Computed values

r2SCAN gives an O atom (bonded to 1 In and 3 Zn; 3.81 Å from the defect) at an O vacancy (charge +2; the missing O was bonded to 1 In, 1 Ga and 2 Zn; nearest metals Ga at 2.4 Å, In at 2.5 Å, Zn at 2.5 Å, Zn at 2.8 Å and Ga at 3.2 Å) in InGaZnO4 (amorphous, low density, 5.53 g/cm³) (remark: such values missed their lab check; a learned potential made the glass) a nuclear quadrupole coupling constant C_Q of ¹⁷O of 2.72 MHz and a quadrupolar asymmetry of 0.10.